Calculated properties

According to DFT (PBEsol), tetragonal InTiSc2O (#123) has a lowest zone-center optical phonon frequency (negative if imaginary) of 139.1 1/cm.

At the DFT (PBEsol) level, rhombohedral Ga2In3P3As2 (#160) shows a lowest zone-center optical phonon frequency (negative if imaginary) of 34.09 1/cm.

According to PET-OMAD-S (machine-learned potential), orthorhombic PbGe3Si (#44) has a lowest zone-center optical phonon frequency (negative if imaginary) of 24.21 1/cm.

At the DFT (PBEsol) level, MgZr2Rh (P4mm) (+1.5% uniaxial strain along [110], other dimensions held) shows a lowest zone-center optical phonon frequency (negative if imaginary) of 123.5 1/cm.

At the DFT (PBEsol) level, MgTiGa2 (P4/mmm) (+1.6% uniaxial strain along [001]) shows a lowest zone-center optical phonon frequency (negative if imaginary) of 147.6 1/cm.

At the HSE06+D3(BJ) level, trigonal Pt2ZrSSe5 (#156) shows a lowest zone-center optical phonon frequency (negative if imaginary) of 35.36 1/cm.

At the SevenNet-l3i5 (machine-learned potential) level, trigonal Ti3C2N (#164) shows a lowest zone-center optical phonon frequency (negative if imaginary) of 177.8 1/cm.

At the MACE-MPA-0 (machine-learned potential) level, Sr4ZnCdBi4 (Cm) shows a lowest zone-center optical phonon frequency (negative if imaginary) of 37.18 1/cm.

At the DFT (PBEsol) level, wurtzite BP (P63mc) (-0.8% uniaxial strain along [11-20]) shows a lowest zone-center optical phonon frequency (negative if imaginary) of 209.6 1/cm.

At the DFT (PBEsol) level, orthorhombic HgNa2Cl4 (#65) shows a lowest zone-center optical phonon frequency (negative if imaginary) of 40.33 1/cm, a mean electronic dielectric constant ε∞ of 3.060 and a direction-averaged n(0) of 1.749.

According to DFT (r2SCAN), orthorhombic MgCN2 (#62) (pressure: 3 GPa) has a lowest zone-center optical phonon frequency (negative if imaginary) of 115.3 1/cm, a lattice thermal conductivity at 300 K, averaged over x, y and z of 17.74 W/m-K and an average κL at 300 K (isotopically pure) of 18.41 W/m-K.

According to MACE-MPA-0 (machine-learned potential), tetragonal BiSn3Al2Au4Sb2 (#121) has a lowest zone-center optical phonon frequency (negative if imaginary) of 30.65 1/cm.

According to optB88-vdW, tetragonal PdBaGe3 (#107) has a lowest zone-center optical phonon frequency (negative if imaginary) of 87.41 1/cm.

At the MACE-MPA-0 (machine-learned potential) level, CsKIn2Pb2 (P4mm) (+2.25% shear strain between [100] and [001]) shows a lowest zone-center optical phonon frequency (negative if imaginary) of 36.68 1/cm.

At the vdW-DF3-opt1 level, CsInTe2 (I-4m2) shows a lowest zone-center optical phonon frequency (negative if imaginary) of 46.39 1/cm.

At the hybrid DFT (HSE06) level, L10 NiPd (P4/mmm) shows a lowest zone-center optical phonon frequency (negative if imaginary) of 170.9 1/cm.

At the DFT (r2SCAN) level, cubic VLi3Te4 (#215) shows a lowest zone-center optical phonon frequency (negative if imaginary) of 27.67 1/cm.

At the MACE-MPA-0 (machine-learned potential) level, orthorhombic CuTiB (#63) shows a lowest zone-center optical phonon frequency (negative if imaginary) of 137.8 1/cm.

At the hybrid DFT (HSE06) level, monoclinic Zn3LiRbO4 (#8) shows a lowest zone-center optical phonon frequency (negative if imaginary) of 91.47 1/cm.

According to DFT (r2SCAN), trigonal Zn4Mg4S7Se (#156) has a lowest zone-center optical phonon frequency (negative if imaginary) of 27.71 1/cm, a mean electronic dielectric constant ε∞ of 4.623, a direction-averaged n(0) of 2.150 and an optical anisotropy Δn (ne − no) of -0.023.

At the DFT (PBEsol) level, trigonal NbTaVC3 (#164) shows a lowest zone-center optical phonon frequency (negative if imaginary) of 78.21 1/cm.

At the DFT (r2SCAN) level, trigonal PbCsO6I (#149) shows a lowest zone-center optical phonon frequency (negative if imaginary) of 52.89 1/cm, a mean electronic dielectric constant ε∞ of 3.190 and a direction-averaged n(0) of 1.786.

According to DFT (PBEsol), tetragonal AuBaSi3 (#107) has a lowest zone-center optical phonon frequency (negative if imaginary) of 102.8 1/cm, an ab-plane electron-phonon resistivity at 300 K of 11.76 μΩ cm, a phonon-limited resistivity along the c axis at 300 K of 56.68 μΩ cm, a dimensionless electron–phonon coupling λel-ph of 0.344 and a conduction-electron mean free path at 300 K of 11.99 nm.

According to DFT (r2SCAN), tetragonal Co6NbHfSc4 (#139) has a lowest zone-center optical phonon frequency (negative if imaginary) of 93.08 1/cm.